Simulation summary

Q: What does PET-OMAD-S (machine-learned potential) give for Sr2BrCl2I (P-6m2) (remark: doubtful: the cell and its end members may not have kept one structure)?
A: The mixing energy relative to Sr₂Br₃I and Sr₂Cl₃I in the P6̄m2 structure is 3.735 meV/atom.